Q: What does HSE06 ΔSCF on r²SCAN+rVV10 geometries give for a Cl atom (bonded to Zr, and to Al of the surface; one of 2 alike) of intact adsorbed ZrCl4 on clean amorphous Al₂O₃ surface (surface coverage 0.90 nm⁻²) (remark: not checked against measurements; one small patch, and a learned potential made the glass; at best metastable, as a reacted form is lower)?
A: The Cl 2p3/2 binding energy shift relative to Cl bonded to Zr in gas-phase ZrCl₄ is -0.63 eV.

Q: What does PBEsol ΔSCF on r²SCAN+rVV10 geometries give for a Cl atom (bonded to Cl, and to Hf of the surface) of intact adsorbed Cl2 on bare monoclinic HfO2(001) (coverage 0.95 per nm²) (remark: not checked against measurements; the surface is metastable, as it has a lower form; partly dissociated, with a bond stretched by over 18%; at best metastable, as a reacted form is lower; a bond of the surface opens)?
A: The Cl 2p3/2 BE shift (reference: Cl attached to Cl in Cl₂ vapor) is -3.55 eV.

Q: What does HSE06 ΔSCF on r²SCAN+rVV10 geometries give for a Cl atom (in Cl3Mo; bonded to Mo; accepting an H bond from O; one of 3 alike) of the adsorbed product of the step O-H* + O-MoCl4* → (O)2MoCl3* + HCl (earlier: MoCl5 binds at O-H and loses Cl as HCl) on amorphous SiO₂ surface with OH at an areal density of 4.1 nm⁻² (surface coverage 0.69 nm⁻²) (remark: not checked against measurements; one small patch, and a learned potential made the glass; the surface is metastable, as it has a lower form; the product may have lower forms)?
A: The Cl 2p3/2 binding energy shift relative to Cl bonded to H in gas-phase HCl is -2.43 eV.